Relaxed structures from a DFT study of a vacancy of Zn next to interstitial H in ZnS (F-43m)

They can include metastable forms, forms that only their symmetry keeps from distorting, and reference structures, such as a clean host or a free molecule. Many lattices were held, and may come from another functional. Learned potentials proposed many of the starting structures, and made any amorphous part.

A supercell with the defect (1 H, 32 S and 31 Zn atoms, charge -1), relaxed in r2SCAN:
64
Lattice="0 10.7803 0 -10.7803 0 0 0 0 10.7803" pbc="T T T"
Zn -5.393 5.403 -0.001
Zn -8.02 8.15 0.048
Zn -10.768 10.777 -0.001
H -4.757 0.633 0.664
S -9.426 1.348 1.345
S -6.757 4.047 1.33
S -1.35 4.041 1.342
S -9.424 6.747 1.335
S -4.042 6.744 1.345
S -1.343 9.414 1.33
S -6.67 9.5 1.3
S -3.964 1.427 1.432
Zn -5.46 8.121 2.638
Zn -8.049 10.711 2.638
Zn -10.772 2.681 2.683
Zn -5.477 2.739 2.742
Zn -8.091 5.399 2.691
Zn -2.709 5.399 2.683
Zn -10.772 8.08 2.691
Zn -2.651 10.694 2.742
S -6.757 1.332 4.047
S -1.349 1.347 4.04
S -9.437 4.041 4.036
S -4.044 4.042 4.04
S -6.736 6.736 4.04
S -1.349 6.733 4.036
S -9.435 9.434 4.041
S -4.059 9.413 4.047
Zn -8.093 2.691 5.399
Zn -2.712 2.678 5.405
Zn -5.395 5.398 5.398
Zn 0 5.39 5.39
Zn -8.079 8.091 5.393
Zn -2.7 8.078 5.399
Zn -10.772 10.775 5.398
Zn -5.394 10.777 5.409
S -9.428 1.341 6.741
S -4.045 1.345 6.747
S -6.739 4.047 6.729
S -1.35 4.04 6.729
S -9.432 6.738 6.733
S -4.049 6.742 6.741
S -6.738 9.432 6.748
S -1.343 9.431 6.729
Zn -8.026 0.048 8.149
Zn -5.464 2.64 8.12
Zn -10.775 2.691 8.081
Zn -8.08 5.393 8.092
Zn -2.7 5.395 8.081
Zn -10.777 8.09 8.092
Zn -5.342 8.144 8.149
Zn -2.75 10.707 8.12
S -1.345 1.332 9.411
S -9.439 4.047 9.429
S -4.058 4.045 9.411
S -6.737 6.747 9.43
S -1.343 6.731 9.429
S -9.423 9.433 9.43
S -6.686 1.312 9.491
S -4.078 9.484 9.491
Zn -8.058 2.64 10.715
Zn -2.657 2.733 10.699
Zn -2.75 8.113 10.715
Zn -10.773 5.397 10.778

A supercell with the defect (1 H, 32 S and 31 Zn atoms, charge -1), relaxed in HSE06:
64
Lattice="0 10.7803 0 -10.7803 0 0 0 0 10.7803" pbc="T T T"
Zn -5.393 5.405 0
Zn -8.012 8.158 0.048
Zn -10.766 10.777 0
H -4.762 0.628 0.658
S -9.425 1.347 1.345
S -6.758 4.047 1.33
S -1.351 4.039 1.341
S -4.043 6.746 1.345
S -9.42 6.751 1.332
S -1.343 9.412 1.33
S -6.658 9.513 1.292
S -3.971 1.419 1.424
Zn -5.461 8.123 2.635
Zn -8.048 10.709 2.635
Zn -10.771 2.679 2.681
Zn -5.476 2.734 2.738
Zn -8.093 5.401 2.69
Zn -2.711 5.399 2.681
Zn -10.77 8.078 2.69
Zn -2.656 10.695 2.738
S -6.759 1.33 4.047
S -1.349 1.344 4.04
S -9.438 4.04 4.036
S -4.046 4.041 4.04
S -6.737 6.737 4.04
S -1.35 6.732 4.036
S -9.433 9.433 4.04
S -4.06 9.411 4.047
Zn -8.095 2.69 5.4
Zn -2.713 2.677 5.403
Zn -5.397 5.4 5.399
Zn -0.001 5.389 5.391
Zn -8.077 8.094 5.396
Zn -2.7 8.075 5.4
Zn -10.77 10.774 5.399
Zn -5.394 10.777 5.409
S -9.425 1.337 6.745
S -4.045 1.345 6.747
S -6.74 4.046 6.731
S -1.352 4.038 6.73
S -9.432 6.738 6.734
S -4.053 6.745 6.745
S -1.344 9.43 6.731
S -6.738 9.432 6.75
Zn -5.465 2.637 8.121
Zn -10.774 2.688 8.08
Zn -8.078 5.396 8.094
Zn -2.702 5.396 8.08
Zn -10.775 8.092 8.094
Zn -2.753 10.706 8.121
Zn -8.019 0.048 8.156
Zn -5.342 8.152 8.155
S -1.345 1.33 9.411
S -9.438 4.046 9.429
S -4.06 4.045 9.411
S -6.737 6.749 9.431
S -1.344 6.732 9.429
S -9.421 9.434 9.431
S -6.674 1.305 9.502
S -4.086 9.497 9.502
Zn -8.055 2.64 10.712
Zn -2.66 2.73 10.697
Zn -2.751 8.116 10.712
Zn -10.771 5.4 10.778

A supercell with the defect (1 H, 32 S and 31 Zn atoms, charge -1), relaxed in PBEsol:
64
Lattice="0 10.7803 0 -10.7803 0 0 0 0 10.7803" pbc="T T T"
Zn -5.393 5.405 0.001
Zn -8.018 8.153 0.049
Zn -10.766 10.777 0.001
H -4.77 0.621 0.667
S -9.422 1.347 1.344
S -6.757 4.047 1.33
S -1.348 4.042 1.341
S -9.421 6.749 1.332
S -4.043 6.748 1.344
S -1.343 9.413 1.33
S -6.662 9.508 1.294
S -3.96 1.431 1.438
Zn -5.462 8.121 2.638
Zn -8.05 10.708 2.638
Zn -10.771 2.678 2.681
Zn -5.474 2.738 2.744
Zn -8.093 5.4 2.69
Zn -2.712 5.399 2.681
Zn -10.77 8.078 2.69
Zn -2.652 10.697 2.744
S -6.758 1.331 4.047
S -1.346 1.346 4.043
S -9.438 4.042 4.034
S -4.045 4.044 4.043
S -6.738 6.738 4.04
S -1.349 6.733 4.034
S -9.432 9.433 4.04
S -4.059 9.412 4.047
Zn -8.096 2.69 5.399
Zn -2.715 2.676 5.405
Zn -5.4 5.4 5.399
Zn -0.001 5.389 5.391
Zn -8.077 8.094 5.396
Zn -2.7 8.074 5.399
Zn -10.77 10.771 5.399
Zn -5.394 10.776 5.41
S -9.428 1.339 6.742
S -6.742 4.048 6.729
S -1.352 4.038 6.729
S -9.431 6.739 6.733
S -4.051 6.742 6.742
S -1.342 9.429 6.729
S -4.046 1.344 6.75
S -6.737 9.433 6.752
Zn -8.027 0.05 8.149
Zn -5.467 2.641 8.118
Zn -10.776 2.688 8.081
Zn -8.079 5.396 8.094
Zn -2.702 5.394 8.081
Zn -10.774 8.092 8.094
Zn -5.34 8.143 8.149
Zn -2.749 10.703 8.118
S -1.345 1.33 9.411
S -9.439 4.048 9.426
S -4.06 4.045 9.411
S -1.342 6.731 9.426
S -6.736 6.75 9.431
S -9.42 9.435 9.431
S -6.684 1.311 9.494
S -4.08 9.486 9.494
Zn -8.06 2.645 10.711
Zn -2.658 2.732 10.701
Zn -2.746 8.111 10.711
Zn -10.771 5.399 10.776

A supercell with the defect (1 H, 32 S and 31 Zn atoms, charge -1), relaxed in RPBE:
64
Lattice="0 10.7803 0 -10.7803 0 0 0 0 10.7803" pbc="T T T"
Zn -5.393 5.404 0.001
Zn -10.766 10.777 0.001
Zn -8.002 8.168 0.052
H -4.777 0.613 0.658
S -9.422 1.347 1.344
S -6.761 4.045 1.326
S -1.352 4.038 1.338
S -4.043 6.749 1.344
S -9.413 6.757 1.328
S -1.345 9.41 1.326
S -6.625 9.545 1.259
S -3.976 1.414 1.422
Zn -5.469 8.13 2.624
Zn -8.04 10.702 2.624
Zn -10.773 2.677 2.679
Zn -5.479 2.732 2.738
Zn -8.093 5.4 2.689
Zn -2.713 5.397 2.68
Zn -10.771 8.077 2.689
Zn -2.658 10.691 2.738
S -6.762 1.326 4.046
S -1.349 1.342 4.04
S -9.439 4.041 4.034
S -4.048 4.041 4.04
S -6.735 6.742 4.034
S -1.35 6.732 4.034
S -9.428 9.435 4.034
S -4.064 9.409 4.046
Zn -8.097 2.688 5.398
Zn -2.716 2.674 5.402
Zn -5.397 5.403 5.401
Zn -0.002 5.388 5.391
Zn -8.076 8.095 5.396
Zn -2.702 8.074 5.398
Zn -10.768 10.773 5.401
Zn -5.394 10.776 5.41
S -6.74 4.043 6.732
S -1.353 4.037 6.729
S -9.432 6.739 6.733
S -1.347 9.431 6.732
S -9.42 1.335 6.75
S -4.046 1.344 6.751
S -4.055 6.75 6.75
S -6.738 9.433 6.753
Zn -5.474 2.629 8.126
Zn -10.777 2.687 8.08
Zn -8.078 5.396 8.095
Zn -2.704 5.394 8.08
Zn -10.774 8.092 8.095
Zn -2.761 10.696 8.126
Zn -8.011 0.053 8.165
Zn -5.337 8.159 8.165
S -1.347 1.325 9.408
S -9.436 4.043 9.428
S -4.065 4.043 9.408
S -1.347 6.734 9.428
S -6.736 6.752 9.431
S -9.418 9.434 9.431
S -6.647 1.278 9.53
S -4.113 9.523 9.53
Zn -8.051 2.632 10.704
Zn -2.665 2.725 10.695
Zn -2.758 8.12 10.704
Zn -10.77 5.401 10.779
